DFT results

formula & symmetry & functional & electronic density of states near the Fermi level (within about 0.2 eV) [states/eV per atom] \\
\hline
cubic Ag4 Ba1 Y1 & F$\bar{4}$3m & LDA (VWN) & 0.790 \\